Crystal	Space group	Functional	Fermi-level density of states [per eV per atom]
La5Ir4Sn10	P4/mbm	DFT-r2SCAN	0.46
intermetallic Ca2Pd3PtAl4	P-4m2	DFT-r2SCAN	0.47